Simulation summary

We ran r²SCAN on YPtCuAl$_2$ in No. 107 and found that its ε$_2$^inter(3 eV) is 8.2 and its ε$_2$^inter(5 eV) is 7.6.
When V$_6$Ga$_2$N in No. 139 is calculated with r²SCAN, the mean atoms-in-molecules (AIM) basin volume for V is 11.6 Å^3, the mean atoms-in-molecules (AIM) basin volume for Ga is 17.5 Å^3 and the mean atoms-in-molecules (AIM) basin volume for N is 9.9 Å^3.
We ran r²SCAN on Li$_4$YTaO$_6$ in No. 5 and found that its heat of formation is -2.81 eV/atom.
When Na$_2$SrCoV$_2$O$_8$ in No. 14 is calculated with r2SCAN+U, the hole effective mass along [010] is 4.6 mₑ.
When Ni$_3$Al$_2$ in No. 43 is calculated with r²SCAN, the real permittivity ε′ at 633 nm is -1.2 and the imaginary dielectric function ε$_2$(633 nm) is 18.
We ran r²SCAN on L10 PdAu and found that its ⟨q$_{Bader}$⟩(Pd) is 0.07 e and its ⟨q$_{Bader}$⟩(Au) is -0.07 e.
When FeAl$_2$Se$_3$S in No. 1 is calculated with r2SCAN shifted to the HSE06 gap, the static refractive index n(0) is 2.17, the high-frequency dielectric constant is 4.71, the refractive index n (λ = 589 nm) is 2.24, the Δn (long-wavelength limit) is 0.014, the optical anisotropy Δn (589 nm) is 0.013 and the ν$_d$ is 22.
When ScPdGa in Pnma is calculated with r²SCAN, the Ga 4p electron count per atom (filled states) is 2.5 and the E$_F$-referenced center of mass of the occupied Ga 4p partial DOS is -2.66 eV.
We ran r2SCAN+U on AgFe$_3$(SO$_4$)$_2$(OH)$_6$ in No. 166 and found that its VB1–VB2 splitting in the spin channel of the VBM is 0.00 eV.
When RbLiThCl6 in P-31c is calculated with r2SCAN+rVV10 shifted to the HSE06 gap, the n$_o$(589 nm) is 1.66 and the refractive index for 589 nm light polarised parallel to the c-axis is 1.64.
When Hf$_2$GaBi$_3$ in No. 115 is calculated with r²SCAN, the Hf 5d electron count per atom (filled states) is 3.1, the E$_F$-referenced center of mass of the occupied Hf 5d partial DOS is -1.98 eV, the Ga 4s electron count per atom (filled states) is 1.2, the E$_F$-referenced center of mass of the occupied Ga 4s partial DOS is -6.02 eV, the Ga 4p electron count per atom (filled states) is 2.2 and the Bi 6s electron count per atom (filled states) is 1.6.
When Rb$_2$Cd$_2$BiAs in No. 99 is calculated with r2SCAN+rVV10, the E$_{hull}$ is 22 meV/atom, the cohesive energy E$_c$ is 2.11 eV/atom, the ρ is 5.88 g/cm3 and the formation energy with SOC is -0.454 eV/atom.
When Rb$_3$Ca$_2$SnCl$_9$ in No. 164 is calculated with r2SCAN+rVV10 shifted to the HSE06 gap, the direct absorption edge (α = 1 μm⁻¹) is 4.84 eV, the computed onset–gap separation (E$_{onset}$ − E$_{gap}$) is 0.21 eV, the direct absorption edge (α = 10 μm⁻¹) is 4.91 eV, the direct-transition absorption coefficient α(589 nm) is 0.00 per μm and the ideal PCE at 0.5 μm absorber thickness (direct transitions only) is 0.0 %.
We ran r2SCAN+U on BiCoSbO$_6$ in No. 102 and found that its heat of formation is -1.36 eV/atom.
We ran r²SCAN on ScIrGe in No. 189 and found that its mean atoms-in-molecules (AIM) basin volume for Sc is 10.4 Å^3, its mean atoms-in-molecules (AIM) basin volume for Ir is 21.8 Å^3 and its mean atoms-in-molecules (AIM) basin volume for Ge is 17.0 Å^3.
When ZnMnP$_2$O$_7$ in No. 2 is calculated with r2SCAN+U, the hole effective mass along [1$\bar{1}$0] is 5.6 mₑ.
When HgNiF$_2$ in No. 43 is calculated with r2SCAN+U shifted to the HSE06 gap, the static refractive index n(0) is 2.24, the high-frequency dielectric constant is 5.01, the refractive index n (λ = 589 nm) is 2.47, the Δn (long-wavelength limit) is 0.078, the optical anisotropy Δn (589 nm) is 0.082 and the direct absorption edge (α = 1 μm⁻¹) is 1.68 eV.
We ran HSE on C$_6$H$_7$ClN$_2$O$_2$ in No. 2 and found that its computed smallest direct gap is 4.12 eV and its computed band gap in the presence of spin-orbit coupling is 4.01 eV.
When Re$_4$O$_9$Cl$_8$ in No. 2 is calculated with r2SCAN+rVV10, the heat of formation is -1.32 eV/atom.
We ran r2SCAN+rVV10 on SmGaSb$_2$ in No. 20 and found that its reflectivity for light of wavelength 450 nm is 51 %, its reflectivity for light of wavelength 550 nm is 50 %, its reflectivity for light of wavelength 633 nm is 51 % and its reflectivity for light of wavelength 650 nm is 53 %.
We ran r²SCAN on Sc6RhIr5 in Cmmm and found that its computed band gap is 0.00 eV.
We ran r²SCAN on Ti$_2$Pt$_3$Cu$_4$ in No. 12 and found that its ⟨q$_{Bader}$⟩(Ti) is 1.58 e, its ⟨q$_{Bader}$⟩(Pt) is -1.01 e and its ⟨q$_{Bader}$⟩(Cu) is -0.03 e.
We ran r2SCAN+rVV10 on HgIn$_2$Se$_3$S in No. 1 and found that its n-type DOS effective mass is 0.13 mₑ, its conduction band effective density of states N$_c$ at room temperature is 1.2e+18 per cm³, its ΔE to next CB is 1.86 eV, its hole mass is 0.73 mₑ, its m$_h$* (DOS) is 1.4 mₑ and its effective density of states in the valence band at room temperature is 4.1e+19 per cm³.
When KSrCrF$_6$ in No. 163 is calculated with r2SCAN+U, the n-type DOS effective mass is 12 mₑ, the conduction band effective density of states N$_c$ at room temperature is 1e+21 per cm³, the energy of the next same-spin conduction band above the lowest conduction band is 0.00 eV, the spin splitting between the conduction band edges is 0.85 eV, the m$_h$* (DOS) is 31 mₑ and the effective density of states in the valence band at room temperature is 4.2e+21 per cm³.